Crystal  Space group  Method  Result
C13H14BrNO  P-1, No. 2  r2SCAN+rVV10  Vzz at the O nucleus -14.9 ×10²¹ V/m²; (Vxx − Vyy)/Vzz at the O site 0.33; modulus of the oxygen nuclear quadrupole coupling e²Qq/h 9.23 MHz; maximum oxygen nuclear quadrupole resonance (NQR) frequency 2.71 MHz; Vzz at the N nucleus -5.52 ×10²¹ V/m²; (Vxx − Vyy)/Vzz at the N site 0.61
NbSBr3  C2/c, No. 15  r2SCAN+rVV10  formation enthalpy -1.0 eV/atom
RbMnCl2F  P4/mmm  r2SCAN+U  splitting between the top valence band and the next same-spin band 0.25 eV
BaPdZn2  R3m, No. 160  DFT (r2SCAN)  shear modulus of elasticity 16.7 GPa; E-modulus 45.1 GPa; Poisson's ratio ν 0.35; mass per unit volume 6.39 g cm⁻³; bulk modulus B 49.6 GPa; universal anisotropy index (5G_V/GR + KV/KR − 6) 1.8